## a-InGaZnO4 cooled at a rate of 270 × 10¹² K/s, O atom (bonded to 2 In, 1 Ga and 1 Zn; 2.81 Å from the defect) at an O vacancy (charge +2; the missing O was bonded to 1 In, 1 Ga and 1 Zn; nearest metals Zn at 2.0 Å, In at 2.3 Å, Ga at 2.5 Å, Zn at 3.1 Å and In at 3.3 Å)
HSE06 on r2SCAN geometries results
remark: such values missed their lab check; a learned potential made the glass
¹⁷O NMR quadrupolar coupling parameter C_Q: -2.93 MHz